## reduced-density amorphous InGaZnO4 (ρ = 5.53 g cm⁻³), O atom (neighbours Ga at 1.83 Å (which has 4 O), Zn at 1.98 Å (4 O), Zn at 1.99 Å (4 O), In at 2.35 Å (6 O); 3.59 Å from the defect) at an O vacancy holding one H (charge 0; as H on metal; the missing O was bonded to 1 Ga and 2 Zn; nearest metals Zn at 1.6 Å, Zn at 1.8 Å, Ga at 2.2 Å, Zn at 3.3 Å and Ga at 3.3 Å)
HSE06 on r2SCAN geometries results
remark: a learned potential made the glass; this form is never the stable one in HSE06
net s spin on the atom (in its PAW sphere): 0.005 electrons
net p spin on the atom (in its PAW sphere): 0.035 electrons